Calculated properties

## CaNiO3 in Pnma
r²SCAN+U results
shear modulus of elasticity: 65 GPa
elastic modulus: 170 GPa

## BaLaMgWO5N in P1
TASK results
calculated Eg^dir − Eg (TASK): 0.20 eV